DFT results

amorphous indium gallium zinc oxide with an atomic ratio of In:Ga:Zn = 4:1:1, O atom (bonded to 2 In and 1 Ga at 1.86 to 2.08 Å), sample 6, generated by quenching, no defect introduced / r2SCAN with semicore states (remark: such values missed their lab check; a learned potential made the glass) / quadrupole coupling C_Q of ¹⁷O: 5.57 MHz